First-principles data

Q: What does DFT (PBEsol) give for hexagonal Cu4NiSr [P-6m2] (cell parameters taken from SrPdCu4)?
A: The density of states within about 0.2 eV of the Fermi level is 0.349 states/eV per atom.

Task: estimate the DFT (PBEsol) result for hexagonal AsAuC2Ti4 [P-6m2] (under uniaxial strain of +1.5% in the [11-20] direction).
Answer: density of states within about 0.2 eV of the Fermi level 0.660 states/eV per atom, energy relative to the unstrained cell 0.381 meV/atom and uniaxial stress, positive in tension 1.503 GPa